ZrSi2 (space group C2/c, #15), Sn substituting for Zr (SnZr), 1 out of 10 by DFT-r2SCAN → substitution energy E_sub 5.3 eV
hexagonal Mn3Ge, Be substituting for Ge (BeGe), 1 out of 6 by DFT-PBEsol → substitution energy E_sub 0.8 eV